First-principles data

With PBE+D3, we obtain for LiAsO2 [P4mm] an average electron effective mass of 0.45 m_e.

Calculations on ordered ZnSn0.5Ge0.5O3 [R3] (-0.75% (0001) biaxial strain) with DFT (r2SCAN) yield an average electron effective mass of 0.22 m_e.

With rSCAN, we obtain for YScInN3 [Cmmm] an average electron effective mass of 0.14 m_e.

Calculations on a nanosheet of ZrSn3S8 (biaxially strained in plane by +2.4%) with DFT (r2SCAN) yield an average electron effective mass of 0.41 m_e.

Calculations on Ca4SnPbO8 [P2/m] with DFT-PBE yield an average electron effective mass of 0.43 m_e.

Calculations on monoclinic HfO2 (uniaxial [010] strain of -2%) with DFT-PBE yield an average electron effective mass of 2.05 m_e.

Calculations on GaAl2N3 [P3m1] with DFT (r2SCAN) yield an average electron effective mass of 0.26 m_e.

Calculations on CuCrO2 [C2/m] (-0.5% biaxial strain in the (001) plane) with DFT-PBEsol yield an average electron effective mass of 0.91 m_e.

With DFT-PBEsol, we obtain for InGaAlP3 [P3m1] an average electron effective mass of 0.13 m_e.

With DFT (r2SCAN), we obtain for Li2BiAsF12 [P-1] (+1.6% (001) biaxial strain) an average electron effective mass of 1.98 m_e.

With DFT (r2SCAN), we obtain for Na5LiS6 [Amm2] an average electron effective mass of 0.38 m_e.

Calculations on MgY2Te4 [P-6m2] with DFT (LDA) yield an average electron effective mass of 0.91 m_e.